Simulation summary

Crystal & Case & Method & Remark & Energy of molecular adsorption, with negative values meaning bound [eV] \\
\hline
clean TiN (100) facet & (2,4-dimethylpentadienyl)(ethylcyclopentadienyl)ruthenium adsorbed on a full inhibitor layer of butylphosphonic acid (bound by BuPO3H2 → PC4H10O3* + ½ H2; 5.6 per nm²), 1.78 nm² supercell & rev-vdW-DF2//r2SCAN+rVV10 & not checked against measurements; its electronic state is in doubt & -0.41 \\
bare Mo(110) & imidazole adsorbed, 1.12 nm² cell & rev-vdW-DF2//r2SCAN+rVV10 & this method missed its lab check on desorption & -2.28 \\
bare tungsten(110) & dicarbonyl(methylcyclopentadienyl)(nitrosyl)molybdenum adsorbed on a full inhibitor layer of aniline (bound by aniline → C6H6N* + ½ H2; 2.0 per nm²), less one molecule per cell,, 1.48 nm² supercell & rev-vdW-DF2//r2SCAN+rVV10 & not checked against measurements; the adsorbed molecule has taken so much charge that it has all but reacted & -5.58 \\
bare Ru(0001) & RuO4 adsorbed on a full inhibitor layer of 1,2,4-triazole (bound by triazole → C2H3N3*; 3.8 per nm²), 1.57 nm² cell & optB88-vdW//r2SCAN+rVV10 & not checked against measurements & -2.46 \\
Si0.5Ge0.5(100)-(2×1), with one Cl on each dimer atom & GeH4 adsorbed, 1.22 nm² cell & rev-vdW-DF2//r2SCAN+rVV10 & not checked against measurements; one random arrangement of the alloy & -0.13 \\
amorphous SiO2 with 4.1 OH per nm² & bis(cyclopentadienyl)ruthenium adsorbed on a full inhibitor layer of butylphosphonic acid (bound by BuPO3H2 + OH* → PC4H10O3* + H2O; 3.4 per nm²), 1.45 nm² cell & r2SCAN+rVV10 & not checked against measurements; one patch of a glass that a learned potential made; the slab has a lower form & -0.81 \\
non-crystalline Al2O3 with 7.2 surface OH groups per square nanometer & MoCl5 adsorbed on a full inhibitor layer of benzotriazole (bound by benzotriazole + OH* → C6H4N3* + H2O; 3.6 per nm²), 1.11 nm² supercell & r2SCAN+rVV10 & not checked against measurements; includes a rearrangement of the surface; one patch of a glass that a learned potential made; the slab has a lower form & -0.61 \\
non-crystalline HfO2 with 6.7 surface OH groups per square nanometer & tetrakis(ethylmethylamido)hafnium adsorbed on a full inhibitor layer of trimethoxy(propyl)silane (bound by Si(nPr)(OMe)3 + H* → SiC5H13O2* + CH4O; 2.5 per nm²), less one molecule per cell,, 1.19 nm² supercell & r2SCAN+rVV10 & not checked against measurements; crowded by its periodic images; one patch of a glass that a learned potential made & -0.99 \\
NH2/NH-terminated amorphous Si3N4 (4.3 NH2/nm², 4.3 NH/nm²) & dichlorobis(cyclopentadienyl)hafnium adsorbed, 1.16 nm² supercell & ωB97M-V//r2SCAN+rVV10 & not checked against measurements; one patch of a glass that a learned potential made; the reference surface relaxed to a lower form; the slab has a lower form & -1.09 \\
non-crystalline TiO2 with 4.1 surface OH groups per square nanometer & tetrakis(dimethylamido)hafnium adsorbed on a full inhibitor layer of butylphosphonic acid (bound by BuPO3H2 + OH* → PC4H10O3* + H2O; 3.4 per nm²), 1.46 nm² supercell & optB88-vdW//r2SCAN+rVV10 & not checked against measurements; one patch of a glass that a learned potential made & -1.33 \\
clean C54-TiSi2(001) surface & tricarbonyl(cycloheptatriene)molybdenum adsorbed, 1.57 nm² supercell & optB88-vdW//r2SCAN+rVV10 & not checked against measurements; a lower, reacted state exists; includes a rearrangement of the surface; the adsorbed molecule has a nearly broken bond; the slab has a lower form & -2.99 \\
hydroxylated m-ZrO2(-111) with 4.5 bridging OH/nm² & MoO2Cl2 adsorbed, 1.33 nm² supercell & r2SCAN+rVV10 & not checked against measurements; includes a rearrangement of the surface & -2.68 \\
Cu2O(100) with 5.6 bridging OH/nm² (model of native copper oxide) & methoxo(methyl)bis(methylcyclopentadienyl)hafnium adsorbed, 1.43 nm² supercell & optB88-vdW//r2SCAN+rVV10 & not checked against measurements & -1.24 \\
amorphous Si2N2O with 1.7 NH2, 3.4 OH and 3.4 NH per nm² & SiH4 adsorbed, 1.18 nm² cell & r2SCAN+rVV10 & not checked against measurements; one patch of a glass that a learned potential made; the slab has a lower form & -0.30 \\